Computed values

At the r2SCAN+rVV10 level, a surface Ta atom (bonded to 10 Ta, and to In of the adsorbate; level with the adsorbate-free surface's top heavy atom; one of 3 alike) beside reacted InMe3 (split into CH3In (on Ta) and 2 × CH3 (on Ta)) on bare Ta(110) surface (adsorbed at a surface density of 0.81 × 10¹⁴ per cm²) (remark: other products may be lower) shows a smallest bonded Ta–Ta distance of 2.78 Å, a longest Ta–Ta bond length of 3.41 Å and a substrate–adsorbate bond distance d(Ta–In) of 2.94 Å.